Compound & System & Method & Remark & Result \\
\hline
Bi_Ta in a-Ta$_{75}$Si$_{25}$ & averaged over the different sites & r2SCAN meta-GGA & not checked against measurements; a learned potential made the glass; only 1 site gave a value; sites were chosen for an easy hop of the host's atom & energy barrier for hopping into an adjacent Ta vacancy 0.18 eV; ΔQ relative to Ta self-diffusion (ΔE$_m$ − E$_b$, vacancy mechanism, E$_b$ > 0 for attraction) -1.01 eV \\
Ga_Ta in a-Ta$_{50}$N$_{32}$O$_{18}$ & averaged over the different sites & r2SCAN meta-GGA & not checked against measurements; a learned potential made the glass; other atoms move most in some hops; some hops don't start from their lowest state; some hops end in hardly any well; sites were chosen for an easy hop of the host's atom & energy barrier for hopping into an adjacent Ta vacancy 0.78 eV \\
Sb_Ta in a-TaC & averaged over the different sites & PBEsol on r²SCAN geometries & not checked against measurements; a learned potential made the glass; other atoms move most in some hops; sites were chosen for an easy hop of the host's atom & energy barrier for hopping into an adjacent Ta vacancy 0.85 eV; ΔQ relative to Ta self-diffusion (ΔE$_m$ − E$_b$, vacancy mechanism, E$_b$ > 0 for attraction) -1.41 eV \\
Sb on Ta's site in amorphous Ta4N5 & mean over sites & PBEsol on r²SCAN geometries & not checked against measurements; a learned potential made the glass; other atoms move most in some hops; some hops don't start from their lowest state; sites were chosen for an easy hop of the host's atom & energy barrier for hopping into an adjacent Ta vacancy 0.72 eV \\